Simulation summary

Crystal  Symmetry  System  Method  Remark  Formation enthalpy [eV]
Mg4Sn3Ge3O16  P3m1  neutral magnesium vacancy (site 2 of 4), 26-atom supercell, elemental reference states  r²SCAN  -  10.5
Sr2Pd4SnSb3  P-4m2  neutral antimony vacancy (5-fold site), 30-atom supercell, elemental reference states  MACE-MPA-0 (machine-learned potential)  -  2.4
ZrTiGe2Te2  P4mm  neutral titanium vacancy, 24-atom supercell, elemental reference states  SevenNet-0+D3(BJ) (machine-learned potential)  -  2.9
SnPt3SSe7  P3m1  neutral platinum vacancy (site 1 of 3), 36-atom supercell, elemental reference states  r²SCAN+D3(BJ)  -  3.6
Ti2TaSn  P4/mmm  neutral tantalum antisite on the titanium site, 32-atom supercell, elemental reference states  LAK  doubtful: it includes the strain energy of another functional's geometry  0.3
CdBiSb  P1  neutral Bi-on-Cd antisite (site 2 of 2), 36-atom cell, from the pure elements  LDA  doubtful: it includes the strain energy of another functional's geometry  0.0
cotunnite-type calcium hydride  Pnma  neutral calcium vacancy, 24-atom simulation cell, Ca-rich chemical potentials  GGA-PBEsol  -  3.9
WMoVSe6  -  neutral selenium vacancy (next to 1 V and 2 W) in a sheet, 27-atom supercell, elemental reference states  BEEF-vdW  doubtful: it includes the strain energy of another functional's geometry  2.6
SrNiH6  R-3m  neutral H vacancy, 32-atom cell, from the pure elements  r²SCAN  -  0.8
In3AlAs4  P3m1  neutral indium antisite on the aluminum site, 32-atom supercell, elemental reference states  HSE  doubtful: it includes the strain energy of another functional's geometry  0.3
Sr2Cu4GeAs3  P-4m2  neutral germanium antisite on the arsenic site (5-fold site), 30-atom supercell, elemental reference states  r²SCAN+SOC  doubtful: it includes the strain energy of another functional's geometry  0.9
IrCo6Pt  Pmmm  neutral cobalt antisite on the iridium site, 32-atom supercell, elemental reference states  PET-OMat-S (machine-learned potential)  -  -0.2
MoNi2Si3  Pmc21  neutral nickel antisite on the silicon site (9-fold site), 24-atom supercell, elemental reference states  GGA-PBEsol  -  2.5
Fe3Co3PdNi9  Pm  neutral nickel vacancy (site 4 of 9), 32-atom supercell, elemental reference states  MACE-MPA-0 (machine-learned potential)  -  1.2
Y4Ge7  P21  neutral germanium vacancy (site 1 of 4), 44-atom simulation cell, Y-rich chemical potentials  GGA-PBEsol  doubtful: a reported test of magnetic order or of stability may not show what is said of it  -1.0
Hf4GeC2S  P-6m2  neutral hafnium interstitial, 32-atom supercell, elemental reference states  r²SCAN  doubtful  2.5
SnSi5  P3m1  neutral silicon antisite on the tin site (site 1 of 2), 36-atom simulation cell, Sn-rich chemical potentials  LDA  doubtful: it includes the strain energy of another functional's geometry  -0.7
CrGaAl2  I4/mmm  neutral aluminum antisite on the gallium site, 32-atom supercell, elemental reference states  r²SCAN  -  -0.2
Mg4IrRh3  R-3m  neutral iridium vacancy, 32-atom supercell, elemental reference states  MS0  doubtful: it includes the strain energy of another functional's geometry  0.7
GeSi5  R3  neutral interstitial hydrogen, 48-atom simulation cell, Si-rich chemical potentials  GGA-PBEsol  -  1.4
InAl3As3Sb  C2  neutral arsenic vacancy (next to 2 Al and 2 In), 48-atom supercell, elemental reference states  r²SCAN+rVV10  doubtful: it includes the strain energy of another functional's geometry  3.4
Zr2TaRh  P4/mmm  neutral Rh-on-Zr antisite, 32-atom cell, from the pure elements  r²SCAN  -  0.0
ScPb2BiO6  P21/c  neutral Sc-on-Pb antisite, 40-atom cell, from the pure elements  HSE  doubtful: it includes the strain energy of another functional's geometry  -4.7
ScTaRuIr  F-43m  neutral tantalum vacancy, 32-atom supercell, elemental reference states  HSE  doubtful: it includes the strain energy of another functional's geometry  0.2